Calculations on the 193Ir Mössbauer spectrum of LaIr$_3$Pd$_2$ (space group P6/mmm) with r²SCAN yield an Ir Mössbauer isomer shift with respect to iridium metal of 1.01 mm/s.

With r²SCAN, we obtain for the 193Ir Mössbauer spectrum of Fe5Ir (space group Cmmm) an Ir Mössbauer isomer shift with respect to iridium metal of 0.77 mm/s.

Calculations on the 193Ir Mössbauer spectrum of Hf2Fe3Ir (space group R-3m) with r²SCAN yield an Ir Mössbauer isomer shift with respect to iridium metal of 1.63 mm/s.

Calculations on the 193Ir Mössbauer spectrum of Mg$_3$IrZn$_2$ (space group P2/m) with r²SCAN yield an Ir Mössbauer isomer shift with respect to iridium metal of -0.18 mm/s.

With r²SCAN, we obtain for the 193Ir Mössbauer spectrum of half-Heusler NbIrSn an Ir Mössbauer isomer shift with respect to iridium metal of 1.04 mm/s and a QS(Ir) of 0.00 mm/s.

Calculations on the 193Ir Mössbauer spectrum of IrTe2 (space group Pa-3) with r²SCAN yield an Ir Mössbauer isomer shift with respect to iridium metal of -1.16 mm/s.

With r²SCAN, we obtain for the 193Ir Mössbauer spectrum of Ni$_3$IrGe$_4$ (space group Pm) an Ir Mössbauer isomer shift with respect to iridium metal of -0.30 mm/s.

With r²SCAN, we obtain for the 193Ir Mössbauer spectrum of Y$_4$NiIr$_2$ (space group R$\bar{3}$m) an Ir Mössbauer isomer shift with respect to iridium metal of 2.41 mm/s.